transition-state theory on rev-vdW-DF2//r2SCAN+rVV10 (no better than guessing on published processes) gives the initial uptake of RuO4 with no inhibitor on bare Cu(110) surface relative to amorphous SiO$_{2}$ with 4.1 OH nm⁻² (precursor at 10 Pa) (remark: this method missed its lab check on sticking probabilities; first steps on ideal surfaces, not a film's selectivity; one patch of a glass that a learned potential made; the limits are for a further step that takes 1 s or no time; the slab has a lower form; this approach missed its lab check on selectivity; uptake on Cu(110) may be too high) a lower limit of log_10[R$_{uptake}$(Cu(110))/R$_{uptake}$(SiO$_{2}$)] at 150 °C of 12.2, a lower limit of log_10[R$_{uptake}$(Cu(110))/R$_{uptake}$(SiO$_{2}$)] at 250 °C of 10.7, a lower limit of log_10[R$_{uptake}$(Cu(110))/R$_{uptake}$(SiO$_{2}$)] at 350 °C of 9.6, an upper limit of log10 of the uptake rate on Cu(110) over that on SiO$_{2}$ at 150 °C of 24.7, an upper limit of log10 of the uptake rate on Cu(110) over that on SiO$_{2}$ at 250 °C of 23.1 and an upper limit of log10 of the uptake rate on Cu(110) over that on SiO$_{2}$ at 350 °C of 21.9.